Simulation summary

Crystal	Symmetry	System	Method	Remark	Result
a-In–Ga–Zn–O with cation ratio In:Ga:Zn = 2:3:1	-	Ga atom (bonded to 4 O; 3.96 Å from the defect) at interstitial H (charge -1; as H on metal; nearest metals Zn at 1.6 Å, Ga at 1.7 Å, Ga at 3.2 Å, Ga at 3.5 Å and Zn at 3.6 Å)	LAK on r2SCAN geometries	such values missed their lab check; a learned potential made the glass; usually not the lowest form at this charge	NQCC C_Q for Ga-71 -16.0 MHz
Co	P63/mmc	free-standing 1.7 nm thick (10-10) film, 16 atomic layers, both faces Co-terminated and cut 0.71 Å above the next layer	PBEsol	-	relaxed interlayer distance between layers 1 and 2 from the top 0.617 Å; relaxed interlayer distance between layers 2 and 3 from the top 1.433 Å; relaxed interlayer distance between layers 3 and 4 from the top 0.698 Å